Within DFT (PBE), tetragonal HfO₈TiZr₂ [P4̄m2, no. 115] (at 16 GPa) is found to have a lattice constant a of 3.496 Å, a lattice constant c of 10.12 Å, a density of 7.211 g/cm³, a mean distance to the nearest neighbour of 2.022 Å, a shortest distance from Zr to its first shell of neighbours of 2.032 Å and a longest distance from Zr to its first shell of neighbours of 2.043 Å.
Within DFT (PBEsol), orthorhombic MgO₄SnZn [Imma, no. 74] (remark: doubtful) is found to have a hole mass (harmonic mean over directions) of 2.198 m_e.
NaCl [Fm-3m] (on the lattice of NaBr) was studied in DFT (PBEsol), where its mean electronic relative permittivity equals 2.426, its long-wavelength refractive index (mean over directions) equals 1.558 and its birefringence (extraordinary less ordinary index) equals 0.000. Experiment gives unstrained NaCl (Fm-3m) an electronic permittivity of 2.35 and a refractive index of 1.5 (at 2500 nm).
Within optB86b-vdW, ThAu2Al2 [P4/nmm] is found to have a formation energy of -0.73 eV/atom.